Calculated properties

formula; space group; system; theory; remark; result
hexagonal-diamond germanium; P63/mmc; -; DFT-PBEsol; -; lowest optical-branch frequency at the BZ center (negative for an imaginary mode) 59.58 cm-1
Cd2SSe; P3m1; -; DFT-PBE; -; formation energy -0.62 eV per atom
Cl2 Se3; P21/c; -; HSE06@PBE; -; computed direct band gap 2.399 eV
Co1 Fe2 Ni5; Pmmm; (100) in-plane biaxial strain of -1.6%; MEAM (force field); -; mean atomic volume 11.1 A^3/atom
B2 IrAl; Pm-3m; -; WC; doubtful; "near-Fermi-level density of states (DOS, window half-width ≈ 0.2 eV) 0.239 states/eV per atom; ⟨v_F⟩ 3.899 10⁵ m/s"
Ba2PSbS6; Fm-3m; -; DFT (LDA); -; near-Fermi-level density of states (DOS, window half-width ≈ 0.2 eV) 0.455 states/eV per atom
Cu3 Pt1; C2/m; under +4.5% shear between [100] and [010]; DFT-PBEsol; -; "near-Fermi-level density of states (DOS, window half-width ≈ 0.2 eV) 0.361 states/eV per atom; ⟨v_F⟩ 6.714 10⁵ m/s; strain energy 4.550 meV atom⁻¹; shearing stress 2.665 GPa"
N4 Nb3 Ta1; Pmm2; (001) in-plane biaxial strain of -1.5%; AM05; -; computed band gap E_g 0.00 eV
Ti8CN3; P2/m; +4.5% uniaxial strain along [010]; DFT-r2SCAN; -; "lattice parameter along the a axis 4.917 angstrom; lattice parameter b 3.193 angstrom; length of lattice vector c 9.822 angstrom; calculated density 4.706 g/cm3; nearest-neighbor distance averaged over all atoms 2.061 angstrom; shortest C nearest-neighbour distance 2.085 angstrom"
Au1 Li1 Te1; P63/mmc; -; PET-MAD-S 1.6 (machine-learned potential); without LO-TO splitting; highest-frequency Γ mode without LO–TO splitting 201 cm-1
As1 Ga2 P1; P3m1; -; PET-MAD-S 1.6 (machine-learned potential); -; "single-crystal elastic constant C44 36.83 GPa; Voigt-Reuss-Hill Poisson ratio ν_VRH 0.239; empirically estimated Vickers hardness 6.754 GPa; polycrystalline P-wave velocity 5.245 km/s; polycrystalline transverse sound velocity 3.073 km/s; θ_D from the mean sound velocity 364.8 K"
Ta3Al3C5; P63/mmc; on the lattice of Zr3Al3C5; DFT-PBEsol; -; near-Fermi-level density of states (DOS, window half-width ≈ 0.4 eV) 0.292 states/eV per atom